compound	method	remark	migration barrier (along [1-210]) [eV]	migration barrier (along [30-3-2]) [eV]
diffusion of the pair of substitutional Al and a vacancy on Ta sites along the (10-13) twin boundary in WC-type TaN	RPBE	not checked against measurements	2.30	4.61